DFT results

N_O near the a-Al2O3/a-InGaZn4O7 interface, 2.2 Å into the amorphous InGaZn4O7 from interface 1, at a site bonded to 4 Zn / DFT-HSE06 (remark: one site in one model; a metastable level; includes a wider rearrangement of the stack; not converged with the cell's size; this method missed its lab check; includes rebonding) / vertical level above valence band of amorphous InGaZn4O7 (charge +2 to +3): -0.18 eV / relaxation energy after the vertical transition (charge +2 to +3): 1.40 eV / mass-weighted displacement ΔQ between the charge states (+3/+2): 23.8 amu^½ Å
N_O near the a-HfO2/a-InGaZn4O7 interface, 0.7 Å into the amorphous HfO2 from interface 2, at a site bonded to 3 Hf / DFT-HSE06 (remark: one site in one model; a metastable level; includes a wider rearrangement of the stack; not converged with the cell's size; this method missed its lab check; includes rebonding) / vertical level above valence band of amorphous InGaZn4O7 (charge +1 to +2): 0.29 eV / relaxation energy after the vertical transition (charge +1 to +2): 1.74 eV / mass-weighted displacement ΔQ between the charge states (+2/+1): 42.1 amu^½ Å